DFT results

compound & case & theory & remark & mean F-Al ICOHP (added F bonded to 1 Al) [eV] & mean F-Al bond order ICOBI (added F bonded to 1 Al) \\
\hline
a-Al2O3 with surface OH (rearranged structure) after OH → F exchange at 1.8 sites/nm² & surface unit cell of 1.11 nm² & r2SCAN+rVV10 & from a provisional projection; one patch of a glass that a learned potential made & -7.33 & 0.58 \\
initially bare AlN(10-10), after adsorbing 6.5 HF per nm² & 0.93 nm² cell & r2SCAN+rVV10 & from a provisional projection & -7.70 & 0.62 \\